Computed values

compound; space group; functional; result
SrNiIn intermetallic; C2/m; DFT (r2SCAN); "mean Bader charge (Sr) 1.31 e; mean Bader charge (Ni) -0.74 e; mean Bader charge (In) -0.58 e"
SrLaAgIn; F-43m; DFT (r2SCAN); "mean Bader charge (Sr) 1.30 e; mean Bader charge (La) 1.28 e; mean Bader charge (Ag) -1.12 e; mean Bader charge (In) -1.47 e"
copper magnesium rhodium sulfide Cu2MgRh4S8; R-3m; DFT (r2SCAN); "mean Bader charge (Cu) 0.46 e; mean Bader charge (Mg) 1.69 e; mean Bader charge (Rh) 0.63 e; mean Bader charge (S) -0.64 e"
manganese palladium telluride MnPd2Te3; P21/m; r2SCAN+rVV10; "mean Bader charge (Mn) 0.93 e; mean Bader charge (Pd) -0.31 e; mean Bader charge (Te) -0.10 e"
lanthanum gold indium germanide La2Au3InGe4; P-4m2; DFT (r2SCAN); "mean Bader charge (La) 1.61 e; mean Bader charge (Au) -0.98 e; mean Bader charge (In) 0.25 e; mean Bader charge (Ge) -0.14 e"
strontium palladium gallium silicide Sr2Pd6GaSi; C2/m; DFT (r2SCAN); "mean Bader charge (Sr) 1.44 e; mean Bader charge (Pd) -0.66 e; mean Bader charge (Ga) 0.31 e; mean Bader charge (Si) 0.78 e"
La2Ni3Ga4Al intermetallic; P-4m2; DFT (r2SCAN); "mean Bader charge (La) 1.50 e; mean Bader charge (Ni) -0.67 e; mean Bader charge (Ga) -0.54 e; mean Bader charge (Al) 1.20 e"
francium silver sulfide Fr4Ag6S5; P31m; r2SCAN+rVV10; "mean Bader charge (Fr) 0.81 e; mean Bader charge (Ag) 0.19 e; mean Bader charge (S) -0.87 e"
La4AgGa2 intermetallic; R-3m; DFT (r2SCAN); "mean Bader charge (La) 1.14 e; mean Bader charge (Ag) -1.03 e; mean Bader charge (Ga) -1.76 e"
NiPt5 intermetallic; Cmmm; DFT (r2SCAN); "mean Bader charge (Ni) 0.57 e; mean Bader charge (Pt) -0.11 e"
La2MgIr4Ge3; P-4m2; DFT (r2SCAN); "mean Bader charge (La) 1.62 e; mean Bader charge (Mg) 1.56 e; mean Bader charge (Ir) -1.31 e; mean Bader charge (Ge) 0.14 e"
SrIrCu3 intermetallic; Cmcm; DFT (r2SCAN); "mean Bader charge (Sr) 1.34 e; mean Bader charge (Ir) -0.80 e; mean Bader charge (Cu) -0.18 e"
NbRuPd intermetallic; C2/m; DFT (r2SCAN); "mean Bader charge (Nb) 1.31 e; mean Bader charge (Ru) -0.72 e; mean Bader charge (Pd) -0.59 e"
bismuth indium tin selenide BiInSn2Se5; Cmc21; r2SCAN+rVV10; "mean Bader charge (Bi) 1.14 e; mean Bader charge (In) 1.09 e; mean Bader charge (Sn) 0.93 e; mean Bader charge (Se) -0.82 e"
Ba2Al2O5; Imma; DFT (r2SCAN); "mean Bader charge (Ba) 1.53 e; mean Bader charge (Al) 2.55 e; mean Bader charge (O) -1.63 e"
rubidium lead copper sulfide RbPbCuS2; P2/c; r2SCAN+rVV10; "mean Bader charge (Rb) 0.82 e; mean Bader charge (Pb) 0.90 e; mean Bader charge (Cu) 0.32 e; mean Bader charge (S) -1.02 e"
Li2B4O7; I41cd; DFT (r2SCAN); "mean Bader charge (Li) 0.92 e; mean Bader charge (B) 2.43 e; mean Bader charge (O) -1.65 e"
galena (lead(II) sulfide); Fm-3m; r2SCAN+rVV10; "mean Bader charge (Pb) 1.06 e; mean Bader charge (S) -1.06 e"
Y5Sn3C; P63/mcm; DFT (r2SCAN); "mean Bader charge (Y) 1.61 e; mean Bader charge (Sn) -1.95 e; mean Bader charge (C) -2.20 e"
As2Se2S; C2/m; r2SCAN+rVV10; "mean Bader charge (As) 0.68 e; mean Bader charge (Se) -0.37 e; mean Bader charge (S) -0.60 e"
Ti2MoSi2; P4/mbm; DFT (r2SCAN); "mean Bader charge (Ti) 1.32 e; mean Bader charge (Mo) -0.21 e; mean Bader charge (Si) -1.22 e"
potassium nickel protactinium sulfide KNiPaS3; Cmcm; DFT (r2SCAN); "mean Bader charge (K) 0.83 e; mean Bader charge (Ni) 0.27 e; mean Bader charge (Pa) 2.20 e; mean Bader charge (S) -1.10 e"
niobium platinum sulfide Nb2PtS6; C2/m; r2SCAN+rVV10; "mean Bader charge (Pt) 0.19 e; mean Bader charge (Nb) 1.94 e; mean Bader charge (S) -0.68 e"
LaCuAl3 intermetallic; I-4m2; DFT (r2SCAN); "mean Bader charge (La) 1.37 e; mean Bader charge (Cu) -1.11 e; mean Bader charge (Al) -0.09 e"